Compound & Symmetry & System & Theory & Remark & Result \\
\hline
Fe2CoAl & P4/mmm & (110) surface, 3.8 Å film & PBE & doubtful: it includes the strain energy of another functional's geometry & E$_{surf}$ 2.08 J/m2 \\
orthorhombic CoNiSi$_2$ (cobalt nickel silicide) & #26 & - & PBEsol & - & unit-cell edge length a 3.106 angstrom; cell parameter along the b axis 5.751 angstrom; c-axis lattice parameter 5.191 angstrom; density 6.224 g cm⁻³; average distance from each atom to its closest neighbor 2.256 angstrom; shortest nearest-neighbor distance 2.241 angstrom \\
AuFeTe2 & P-3m1 & - & PBEsol & doubtful & ΔE$_f$ 0.09 eV atom⁻¹ \\
VNiSi & F-43m & - & PBE & - & net spin moment 0.30 μB per atom \\